First-principles data

Al$_{3}$FeMnZn [No. 139], same cell size and shape as MnFeAgAl$_{3}$ by PBEsol+SOC → density of states N(E) averaged over approximately E$_{F}$ ± 0.4 eV 0.767 states/eV per atom, largest atomic spin magnetic moment 1.945 Bohr magnetons, max. abs. orbital moment on a single atom 0.033 Bohr magnetons
In$_{5}$N$_{2}$PSb$_{2}$ [No. 44] by r2SCAN+SOC → density of states N(E) averaged over approximately E$_{F}$ ± 0.4 eV 0.119 states/eV per atom
Ge$_{8}$Hf$_{2}$LuSc [No. 8] by HSE12s → density of states N(E) averaged over approximately E$_{F}$ ± 0.4 eV 0.248 states/eV per atom
CaPdRuGe2 [I-4m2] by SCAN → density of states N(E) averaged over approximately E$_{F}$ ± 0.4 eV 0.359 states/eV per atom